First-principles data

crystal; symmetry; functional; L*; redness (a*); CIELAB b*; metric chroma C*_ab
CaWB4; Pbam; r2SCAN; 73; 0.00; 1; 1
tetragonal Al₈Si; I4/mmm; r2SCAN; 95; 0.00; -1; 1
tetragonal Mg₅AuIn; P4/mmm; r2SCAN; 87; 4; -4; 5
ScIrGa4Al; P4/mmm; r2SCAN; 79; -1; 6; 6
312 MAX phase Hf₃SnC₂; -; r2SCAN; 76; 2; 3; 3
monoclinic La₄RuCu; C2/c; r2SCAN; 76; -1; 3; 4
orthorhombic Sc₅Ru₆Si; Immm; r2SCAN; 69; -3; -4; 5
AcPd4H6; P1; r2SCAN; 67; 1; 5; 5
monoclinic Ca₃Ag₄Si₂; C2/m; r2SCAN; 82; -4; 5; 6
monoclinic La₂Pd₂Si; C2/c; r2SCAN; 77; -1; 8; 8
hexagonal La₂PtTe; P6₃/mmc; r²SCAN+rVV10; 58; 8; -10; 12
cubic CsPa₂O₆; Fd3̄m; r2SCAN; 27; 4; -9; 9
orthorhombic Y₅In₂O₂; Imma; r2SCAN; 73; 1; 3; 4
monoclinic ScSeS; P2₁; r2SCAN; 60; -2; -10; 10
hexagonal Mg₃RuPd₂Ga₃; P6̄2m; r2SCAN; 80; 1; 2; 2
BaCuSn2Se4; Cmcm; r²SCAN+rVV10; 68; -3; -8; 8